Computed values

| compound | system | method | remark | lower limit of log10 of the uptake rate on Mo(110) over that on bare HfO$_{2}$ at 150 °C | log10 uptake-rate ratio Mo(110) / bare HfO$_{2}$, upper limit, at 150 °C |
|---|---|---|---|---|---|
| Mo(110) (bare) vs. amorphous HfO$_{2}$ (bare) | initial uptake of bis(ethylbenzene)molybdenum with no inhibitor, precursor pressure of 10 Pa | transition-state theory on r²SCAN+rVV10 (no better than guessing on published processes) | this method missed its lab check on sticking probabilities; first steps on ideal surfaces, not a film's selectivity; one patch of a glass that a learned potential made; the limits are for a further step that takes 1 s or no time; this approach missed its lab check on selectivity; uptake on Mo(110) may be too high; uptake on bare HfO2 is rough | 0.0 | 8.8 |